First-principles data

cubic Ca4Rh7Sb6 [Im-3m] was studied in DFT (r2SCAN), where its average Bader charge of Ca equals 1.38 e, its average Bader charge of Rh equals -0.68 e and its average Bader charge of Sb equals -0.12 e.
orthorhombic Sc2ZrCo4Ge4 [Immm] was studied in DFT (r2SCAN), where its average Bader charge of Sc equals 1.55 e, its average Bader charge of Zr equals 1.58 e, its average Bader charge of Co equals -0.29 e and its average Bader charge of Ge equals -0.88 e.
CuMoO4 [Cmcm] was studied in r²SCAN+U, where its average Bader charge of Cu equals 1.33 e, its average Bader charge of Mo equals 2.73 e and its average Bader charge of O equals -1.02 e.
Within DFT (r2SCAN), hexagonal Ru12Zn2P7 [P-6] is found to have an average Bader charge of Ru of 0.04 e, an average Bader charge of Zn of 0.46 e and an average Bader charge of P of -0.19 e.
Within DFT (r2SCAN), SrGeWO6 [P312] is found to have an average Bader charge of Sr of 1.72 e, an average Bader charge of Ge of 2.55 e, an average Bader charge of W of 3.15 e and an average Bader charge of O of -1.24 e.
monoclinic Sr6S5 [C2/m] was studied in r²SCAN+rVV10, where its average Bader charge of Sr equals 1.44 e and its average Bader charge of S equals -1.55 e.
Within DFT (r2SCAN), orthorhombic RbCoNp2S4 [Cmcm] is found to have an average Bader charge of Rb of 0.81 e, an average Bader charge of Co of 0.60 e, an average Bader charge of Np of 1.82 e and an average Bader charge of S of -1.26 e.
Within DFT (r2SCAN), orthorhombic Sr2PdZn5 [Cmcm] is found to have an average Bader charge of Sr of 1.35 e, an average Bader charge of Pd of -1.15 e and an average Bader charge of Zn of -0.31 e.
Within DFT (r2SCAN), hexagonal V4NiGeC2 [P-6m2] is found to have an average Bader charge of V of 1.27 e, an average Bader charge of Ni of -0.78 e, an average Bader charge of Ge of -0.77 e and an average Bader charge of C of -1.76 e.
La3In5O12 [Ia-3d] was studied in DFT (r2SCAN), where its average Bader charge of La equals 2.20 e, its average Bader charge of In equals 1.87 e and its average Bader charge of O equals -1.33 e.
Within DFT (r2SCAN), orthorhombic FeCoP2 [Pmn2_1] is found to have an average Bader charge of Fe of 0.36 e, an average Bader charge of Co of 0.21 e and an average Bader charge of P of -0.28 e.
CrFeRu2 [Amm2] was studied in DFT (r2SCAN), where its average Bader charge of Cr equals 0.68 e, its average Bader charge of Fe equals 0.23 e and its average Bader charge of Ru equals -0.46 e.
tetragonal ScHf2AuN [P4/mmm] was studied in DFT (r2SCAN), where its average Bader charge of Sc equals 1.56 e, its average Bader charge of Hf equals 1.58 e, its average Bader charge of Au equals -2.62 e and its average Bader charge of N equals -2.09 e.
Y3Cu5Al6 [Pmmn] was studied in DFT (r2SCAN), where its average Bader charge of Y equals 1.61 e, its average Bader charge of Cu equals -1.80 e and its average Bader charge of Al equals 0.70 e.
Within r²SCAN+rVV10, rhombohedral Y8SiTe4Se3 [R-3m] is found to have an average Bader charge of Y of 1.67 e, an average Bader charge of Si of -2.39 e, an average Bader charge of Te of -1.46 e and an average Bader charge of Se of -1.70 e.
Within r²SCAN+U, NiV3(PO4)6 [P1] is found to have an average Bader charge of Ni of 1.65 e, an average Bader charge of V of 2.51 e, an average Bader charge of P of 3.90 e and an average Bader charge of O of -1.36 e.
monoclinic Rb5KBr6 [C2/m] was studied in r²SCAN+rVV10, where its average Bader charge of Rb equals 0.84 e, its average Bader charge of K equals 0.85 e and its average Bader charge of Br equals -0.84 e.
Within r²SCAN+U+rVV10, monoclinic VO(SO4)·3H2O [P2_1/c] is found to have an average Bader charge of V of 2.16 e, an average Bader charge of H of 0.65 e, an average Bader charge of S of 4.10 e and an average Bader charge of O of -1.27 e.
Within r²SCAN+U, monoclinic K4Fe4(PO4)5 [Cc] is found to have an average Bader charge of K of 0.89 e, an average Bader charge of Fe of 1.89 e, an average Bader charge of P of 3.88 e and an average Bader charge of O of -1.53 e.
orthorhombic Sr2NiAuSn4 [Amm2] was studied in DFT (r2SCAN), where its average Bader charge of Sr equals 1.40 e, its average Bader charge of Ni equals -0.59 e, its average Bader charge of Au equals -1.18 e and its average Bader charge of Sn equals -0.26 e.
tetragonal RbAg2PSe4 [I-42m] was studied in r²SCAN+rVV10, where its average Bader charge of Rb equals 0.80 e, its average Bader charge of Ag equals 0.35 e, its average Bader charge of P equals 0.55 e and its average Bader charge of Se equals -0.51 e.
Within r²SCAN+rVV10, trigonal TlSrScBr6 [P-31c] is found to have an average Bader charge of Tl of 0.73 e, an average Bader charge of Sr of 1.59 e, an average Bader charge of Sc of 1.93 e and an average Bader charge of Br of -0.71 e.
Within DFT (r2SCAN), tetragonal LaOTeS2 [P4/nmm] is found to have an average Bader charge of La of 2.08 e, an average Bader charge of O of -1.33 e, an average Bader charge of Te of 0.87 e and an average Bader charge of S of -0.81 e.
Within r²SCAN+rVV10, trigonal BeTe [P-3m1] is found to have an average Bader charge of Be of 1.56 e and an average Bader charge of Te of -1.56 e.
Within DFT (r2SCAN), orthorhombic Y3CoGe2 [Pnma] is found to have an average Bader charge of Y of 1.55 e, an average Bader charge of Co of -0.93 e and an average Bader charge of Ge of -1.86 e.
Within DFT (r2SCAN), cubic Y3Mg3Co [Fd-3m] is found to have an average Bader charge of Y of 1.31 e, an average Bader charge of Mg of -0.48 e and an average Bader charge of Co of -2.49 e.
Within DFT (r2SCAN), rhombohedral ZrV2Fe9 [R-3m] is found to have an average Bader charge of Zr of 1.62 e, an average Bader charge of V of 0.88 e and an average Bader charge of Fe of -0.37 e.
Within DFT (r2SCAN), Li2CdSb [Fm-3m] is found to have an average Bader charge of Li of 0.87 e, an average Bader charge of Cd of -0.29 e and an average Bader charge of Sb of -1.45 e.
Within DFT (r2SCAN), rhombohedral BaHgCr2O8 [R-3] is found to have an average Bader charge of Ba of 1.69 e, an average Bader charge of Hg of 1.30 e, an average Bader charge of Cr of 2.16 e and an average Bader charge of O of -0.91 e.
monoclinic Tl2SrNpSe4 [P2/m] was studied in r²SCAN+rVV10, where its average Bader charge of Tl equals 0.56 e, its average Bader charge of Sr equals 1.48 e, its average Bader charge of Np equals 1.89 e and its average Bader charge of Se equals -1.12 e.
orthorhombic Pb2PtO4 [Pbam] was studied in DFT (r2SCAN), where its average Bader charge of Pb equals 1.29 e, its average Bader charge of Pt equals 1.60 e and its average Bader charge of O equals -1.05 e.
ZrTe5 [Cmcm] was studied in r²SCAN+rVV10, where its average Bader charge of Zr equals 1.69 e and its average Bader charge of Te equals -0.34 e.